DFT results

Task: estimate the r2SCAN result for the ordered Ta0.5Nb0.5C (31-1) surface (C2/m).
Answer: surface energy per unit area 1.6 J/m²

Q: What does r2SCAN give for the Cr3BO6 (100) surface (Pnma)?
A: The surface energy per unit area is 1.8 J/m².

Q: What does r2SCAN give for the AgBiOTe (201) surface (P4/nmm)?
A: The surface energy per unit area is 0.4 J/m².

Q: What does r2SCAN give for the SmNi2As2 (103) surface (P4/nmm) (no spin)?
A: The surface energy per unit area is 1.1 J/m².

Task: estimate the r²SCAN+U result for the MgNi2F6 (10-11) surface (P-31m).
Answer: surface energy per unit area 0.7 J/m²

Q: What does r2SCAN give for the Sr3Zn4Al2 (100) surface (C2/m)?
A: The surface energy per unit area is 0.6 J/m².

Q: What does r2SCAN give for the Sc6TcBi2 (10-10) surface (P-62m)?
A: The surface energy per unit area is 0.9 J/m².

Task: estimate the r²SCAN+rVV10 result for the Rb2TeSe4 (310) surface (C2/m).
Answer: surface energy per unit area 0.3 J/m²

Q: What does r²SCAN+rVV10 give for the (11-1) face of LuYO2(O2) (Cm)?
A: The surface energy per unit area is 1.2 J/m².

Q: What does r²SCAN+D4 give for the Ge5Te6 (100) surface (C2/m)?
A: The surface energy per unit area is 0.3 J/m².

Q: What does r2SCAN give for the (041) surface of MAB phase Mn2AlB2 (Cmmm)?
A: The surface energy per unit area is 1.9 J/m².

Q: What does r2SCAN give for the MnCu (110) surface (P4/mmm)?
A: The surface energy per unit area is 1.5 J/m².

Task: estimate the r2SCAN result for the (20-1) surface of Zn2Sn2AsP3 (C2) (remark: may be polar).
Answer: surface energy per unit area 0.9 J/m²

Q: What does r2SCAN give for the Rb6Si10O23 (010) surface (Amm2) (remark: perhaps lowered by a distortion)?
A: The surface energy per unit area is 1.3 J/m².

Q: What does r2SCAN give for the (210) surface of GdPb (P4/mmm)?
A: The surface energy per unit area is 0.8 J/m².

Task: estimate the r²SCAN+rVV10 result for the NaPb4S5 (100) surface (I4/m).
Answer: surface energy per unit area 0.4 J/m²

Q: What does r2SCAN give for the Sc2Fe3Al (10-17) surface (R-3m)?
A: The surface energy per unit area is 1.9 J/m².

Q: What does r²SCAN+rVV10 give for the (10-1) surface of Ba3Bi2NbO9 (C2/m)?
A: The surface energy per unit area is 0.9 J/m².

Q: What does r2SCAN give for the (001) surface of HfZr2C2 (Fddd)?
A: The surface energy per unit area is 2.4 J/m².

Task: estimate the r2SCAN result for the (20-23) surface of NiAs-type TiSb (P63/mmc).
Answer: surface energy per unit area 1.1 J/m²

Q: What does r2SCAN give for the pyrochlore Y2Mn2O7 (211) surface?
A: The surface energy per unit area is 2.0 J/m².

Task: estimate the r²SCAN+rVV10 result for the BiIn2Te3 (001) surface (Immm).
Answer: surface energy per unit area 0.4 J/m²

Q: What does r²SCAN+rVV10 give for the (10-12) surface of Nd3Bi2Se (P-3m1)?
A: The surface energy per unit area is 0.7 J/m².

Q: What does r²SCAN+U give for the (011) face of copper metavanadate (CuV2O6) (P-1)?
A: The surface energy per unit area is 0.5 J/m².

Q: What does r2SCAN give for the YSbSe3 (0001) surface (R3m) (remark: may be polar)?
A: The surface energy per unit area is 0.1 J/m².

Task: estimate the r²SCAN+rVV10 result for the Sc4O (110) surface (Cmce).
Answer: surface energy per unit area 1.5 J/m²

Q: What does r2SCAN give for the (001) surface of ZrCuSiAs-type LaMnAsO (P4/nmm) (remark: may be polar)?
A: The surface energy per unit area is 1.5 J/m².

Task: estimate the r2SCAN result for the Sr2Cd15Sn2 (11-20) surface (R-3m).
Answer: surface energy per unit area 0.6 J/m²

Task: estimate the r2SCAN result for the wurtzite gallium antimonide (11-20) surface.
Answer: surface energy per unit area 0.5 J/m²

Q: What does r²SCAN+rVV10 give for the Sc11Rh4In9 (110) surface (Cmmm)?
A: The surface energy per unit area is 1.4 J/m².

Q: What does r2SCAN give for the Ce3Sn (111) surface (Pm-3m)?
A: The surface energy per unit area is 1.0 J/m².

Q: What does r2SCAN give for the (110) surface of Fe5Sn2B (I4/mcm)?
A: The surface energy per unit area is 0.8 J/m².